Computed values

- adsorbed Hf(NH) on Hf/N-terminated HfN(100): r2SCAN+rVV10//rev-vdW-DF2 (remark: the same calculation in rev-vdW-DF2 missed its lab check; the program warned about an electronic state) reaction energy of formation from solid hafnium, gaseous NH3 and gaseous H2 -0.04 eV
- amorphous InGaZnO4 with one O atom replaced by Cl, at an O site originally bonded to In at 2.06 Å, Zn at 2.16 Å, In at 2.21 Å, In at 2.24 Å, Fermi level at the conduction band minimum, against ½Cl2 and ½O2: HISS (remark: a learned potential made the glass; not checked against measurements; one site in one model; includes a lasting rearrangement of the glass) ΔE_f (charge +1) 2.22 eV
- CH3C(CH)(CH3)NH2 on the (110) surface of molybdenum: rev-vdW-DF2 (remark: this method missed its lab check) E_form (ref. CH4(g), NH3(g), H2(g)) 1.47 eV
- vacant O site near the junction of SiO2 with the (110) surface of Si, 5.5 Å into the amorphous SiO2 from interface 2, at a site bonded to 2 Si, Fermi level at the VBM of Si, against O2 molecules: r2SCAN (remark: one site in one model; not converged with the cell's size; not checked against measurements) ΔE_f, charge state +2 8.57 eV
- CH3C(C)CHC(CH3)CHO on the (10-11) surface of ruthenium: r2SCAN+rVV10//rev-vdW-DF2 (remark: the same calculation in rev-vdW-DF2 missed its lab check) E_form (ref. CH4(g), H2O(g), H2(g)) 4.89 eV
- atomic Al adsorbed on Al-terminated γ-TiAl(110): optB88-vdW//rev-vdW-DF2 (remark: the same calculation in rev-vdW-DF2 missed its lab check) formation energy, Al(s) reference 0.20 eV
- F dopant at the O site of amorphous Ga-Zn-O with cation ratio Ga:Zn = 2:1, at an O site originally bonded to Ga at 1.87 Å, Ga at 1.90 Å, Ga at 1.94 Å, Fermi level at the conduction band minimum, against ½F2 and ½O2: HISS (remark: a learned potential made the glass; not checked against measurements; one site in one model) ΔE_f (charge +1) 1.25 eV, ΔE_f (charge -1) 0.30 eV
- atomic H adsorbed on Al-terminated θ-CuAl2(001) precovered with 5.5 Cl per nm², 1.46 nm² cell: optB88-vdW//rev-vdW-DF2 (remark: the same calculation in rev-vdW-DF2 missed its lab check on clean surfaces) E_f [reference species: H2(g)] -0.04 eV, coverage-induced change in adsorption energy from the clean surface (positive if weaker) 0.10 eV
- adsorbed SiH3SiH2SiH2 on Co/Si-terminated CoSi(100): r2SCAN+rVV10//rev-vdW-DF2 (remark: the same calculation in rev-vdW-DF2 missed its lab check; an adsorbate has partly split; some starts fell apart, so it may be short-lived; the slab's lower magnetic state isn't used) reaction energy of formation from gaseous SiH4 and gaseous H2 -3.95 eV
- Cl dopant at the O site of amorphous In-Ga-O with cation ratio In:Ga = 1:1, at an O site originally bonded to Ga at 1.84 Å, Ga at 1.86 Å, In at 2.08 Å, Fermi level at the conduction band minimum, against ½Cl2 and ½O2: r2SCAN (remark: a learned potential made the glass; not checked against measurements; one site in one model; includes a lasting rearrangement of the glass) ΔE_f (charge +1) 1.78 eV
- H interstitial near the amorphous HfO2/amorphous InGaZnO4 interface, 1.0 Å into the amorphous InGaZnO4 from interface 1, bonded to 1 O at charge +1, bonded to 1 In + 1 Zn at charge -1, Fermi level at the VBM of amorphous InGaZnO4, against H2 molecules: HSE06 (remark: one site in one model; not checked against measurements) ΔE_f, charge state +1 -3.23 eV, ΔE_f, charge state -1 3.59 eV
- W(CH3)4 adsorbed on W(110): RPBE//rev-vdW-DF2 (remark: the same calculation in rev-vdW-DF2 missed its lab check) reaction energy of formation from solid tungsten, gaseous CH4 and gaseous H2 3.82 eV